First-principles data

The (010) surface plane of orthorhombic Hf₃Ti₂C₂N₃ in Imm2, #44 (8.9 Å film) was studied in HSE06 hybrid DFT, where its vacuum work function equals 2.63 eV. Within r2SCAN+rVV10, a neutral Cr vacancy in CrCo3 in P4/mmm (32-atom cell, Co-rich) (remark: doubtful) is found to have a ΔEf of 0.71 eV. A neutral oxygen vacancy (site 2 of 6) in monoclinic SrTaNO₂ in Pm, #6 (30-atom cell, from the pure elements) was studied in BLYP (remark: doubtful: it includes the strain energy of another functional's geometry), where its ΔEf equals 5.99 eV. Hf substituting for Sc in L12 ScIr3 in Pm-3m (1 in 8) was studied in HSE06 hybrid DFT, where its electronic DOS in a window of about ±0.4 eV centered on the Fermi energy equals 0.716 states/eV per atom.